Computed values

Crystal, Space group, Case, Functional, Remark, Ionization potential [eV]
Ga2 Ge1 Mg1 N4, I-42m, "(100) surface, 6.9 Å thick layer", r²SCAN, -, 6.0
Mg2 O3 Zn1, P4/nmm, "(001) surface, 12.7 Å thick layer", r²SCAN, -, 5.1
S1 Se1 Sn1 Zn1, -, atomically thin sheet, GGA-PBEsol, doubtful, 5.5
Te1 Ti1, Pnma, "(110) surface, 9.7 Å thick layer", HISS+SOC, -, 4.5